DFT results

Crystal; Space group; Functional; Bulk modulus [GPa]
IrFeV₆; Pm3̄; DFT (PBEsol); 247
ZnCu₂Sr₂; C2/m; r2SCAN meta-GGA; 35